DFT results

Formula & Space group & System & Theory & Remark & Result \\
\hline
Mg6CuGa2 & P-62m & neutral Ga vacancy, 27-atom cell & DFT (PBEsol) & - & N(E) within ~0.4 eV of EF 0.364 states/eV per atom \\
VSiSb & P4/nmm & - & HSE06 hybrid DFT & - & N(E) within ~0.4 eV of EF 0.155 states/eV per atom \\
V3PdN & R-3m & substitutional S impurity at the N site (S_{N}), 1 out of 7 & mBEEF & - & N(E) within ~0.4 eV of EF 0.943 states/eV per atom \\
Mg4Bi3 & I-43d & - & r2SCAN+SOC & - & N(E) within ~0.4 eV of EF 0.393 states/eV per atom \\
Mn8Co & I4/mmm & - & r2SCAN meta-GGA & not the ground state; doubtful & N(E) within ~0.4 eV of EF 1.428 states/eV per atom \\
Ca2Ni3GaSi4 & C222 & Co substituting for Ni (4-fold site), 1 in 9 & HSE06 hybrid DFT & - & N(E) within ~0.4 eV of EF 0.319 states/eV per atom \\
As8Se3 & R-3m & Br substituting for Se (6-fold site), 1 in 12 & rev-vdW-DF2 & - & N(E) within ~0.4 eV of EF 0.238 states/eV per atom \\
In3Al3N4As2 & Cm & neutral N vacancy (next to 3 Al), 36-atom cell & r2SCAN meta-GGA & - & N(E) within ~0.4 eV of EF 0.183 states/eV per atom \\
Ca3Sc3ZnS8 & R-3m & substitutional P impurity at the S site (PS) (6-fold site), 1 out of 16 & r2SCAN+SOC & - & N(E) within ~0.4 eV of EF 0.167 states/eV per atom \\
Zr5Sn3C & P63/mcm & neutral Sn-on-Zr antisite (8-fold site), 36-atom cell & HISS & doubtful: the average over energy may be far from the value at the Fermi level itself, and can even change the other way & N(E) within ~0.4 eV of EF 0.364 states/eV per atom \\
ZrNbCo4 & F-43m & neutral Zr antisite on the Co site (ZrCo), 24-site supercell & DFT (PBEsol) & - & N(E) within ~0.4 eV of EF 1.286 states/eV per atom; total magnetization of the cell 0.000 Bohr magnetons; largest atomic spin magnetic moment 0.000 Bohr magnetons \\
delta-Pd2Al3 & - & substitutional Nb impurity at the Pd site (NbPd), 1 out of 18 & rMS-RPBEl & - & N(E) within ~0.4 eV of EF 0.323 states/eV per atom \\
Ba3RuCu2O9 & P-3m1 & neutral H in an interstitial position (H_{i}), 30-site supercell & DFT-LDA & - & N(E) within ~0.4 eV of EF 0.539 states/eV per atom; spin polarization near the Fermi level 19.02 %; total magnetization of the cell 2.655 Bohr magnetons; largest atomic spin magnetic moment 0.748 Bohr magnetons \\
Mg2Ta2Ir3 & R-3m & neutral missing Ir atom (VIr) (11-fold site), 28-site supercell & HISS & - & N(E) within ~0.4 eV of EF 0.241 states/eV per atom \\
GaB3N2P2 & Cm & substitutional Si impurity at the Ga site (SiGa) (3-fold site), 1 out of 4 & BEEF-vdW & - & N(E) within ~0.4 eV of EF 0.140 states/eV per atom \\
Pd6Sn2P & P31m & substitutional Al impurity at the Sn site (AlSn), 1 out of 12 & optPBE-vdW & - & N(E) within ~0.4 eV of EF 0.256 states/eV per atom \\
Ti2Ni2Ga & P4/mbm & neutral Ti-on-Ga antisite, 30-atom cell & rMS-RPBEl & - & N(E) within ~0.4 eV of EF 0.743 states/eV per atom \\
Ti5Al2CN2 & R-3m & neutral missing N atom (VN), 40-site supercell & r2SCAN meta-GGA & - & N(E) within ~0.4 eV of EF 0.447 states/eV per atom \\
Nb4AlC3 MAX phase & - & substitutional P impurity at the C site (PC) (site 1 of 2), doped with 16.7% phosphorus & DFT (PBEsol) & - & N(E) within ~0.4 eV of EF 0.415 states/eV per atom \\
Nb14WPt & Cmmm & - & HSE06 hybrid DFT & - & N(E) within ~0.4 eV of EF 0.850 states/eV per atom \\
MoAlB4 & Immm & substitutional S impurity at the B site (SB), 1 out of 16 & r2SCAN meta-GGA & - & N(E) within ~0.4 eV of EF 0.247 states/eV per atom \\
hexagonal Ni3In & - & substitutional Ag impurity at the In site (AgIn), 1 out of 6 & DFT (PBEsol) & - & N(E) within ~0.4 eV of EF 1.228 states/eV per atom; spin polarization near the Fermi level -28.42 %; largest atomic spin magnetic moment 0.284 Bohr magnetons \\
Y2IrRh & P4/mmm & substitutional Pt impurity at the Rh site (PtRh), 1 out of 8 & HSEsol & - & N(E) within ~0.4 eV of EF 0.334 states/eV per atom \\
La5Si2Te & Fmmm & neutral La vacancy (site 2 of 3), 32-atom cell & DFT-LDA & - & N(E) within ~0.4 eV of EF 0.990 states/eV per atom \\
ordered RuGe0.5Sn0.5 & P4/mmm & - & HSE06 hybrid DFT & - & N(E) within ~0.4 eV of EF 0.171 states/eV per atom \\
MoVSe3Te & P3m1 & - & DFT-LDA & - & N(E) within ~0.4 eV of EF 0.418 states/eV per atom; spin polarization near the Fermi level -14.28 %; largest atomic spin magnetic moment 0.711 Bohr magnetons \\
Sr2Al7Si & P-4m2 & - & rMS-RPBEl & - & N(E) within ~0.4 eV of EF 0.278 states/eV per atom \\
Ti2Cu3Al & P6_3/mmc & neutral Al antisite on the Ti site (AlTi), 36-site supercell & r2SCAN meta-GGA & - & N(E) within ~0.4 eV of EF 0.603 states/eV per atom; spin polarization near the Fermi level 10.02 %; total magnetization of the cell 15.05 Bohr magnetons; largest atomic spin magnetic moment 1.181 Bohr magnetons \\
Rh4NiZnIn2 & P4/mmm & neutral Rh vacancy, 32-atom cell & r2SCAN meta-GGA & - & N(E) within ~0.4 eV of EF 0.499 states/eV per atom; spin polarization near the Fermi level -35.02 %; total magnetization of the cell 7.34 Bohr magnetons; largest atomic spin magnetic moment 1.133 Bohr magnetons \\
Au5Zn2 & C2/c & - & r2SCAN+D3(BJ)-ATM & - & N(E) within ~0.4 eV of EF 0.249 states/eV per atom \\
Ru2Si & Pnma & substitutional Pd impurity at the Ru site (PdRu) (site 2 of 2), 1 out of 16 & DFT (PBEsol) & - & N(E) within ~0.4 eV of EF 0.760 states/eV per atom \\
ordered Ba0.5Ca0.5Au5 & Pmmm & - & r2SCAN+SOC & - & N(E) within ~0.4 eV of EF 0.350 states/eV per atom \\